Calculations on MgHgS₂ (space group Pmc2₁) with WC yield a computed smallest direct gap of 1.121 eV.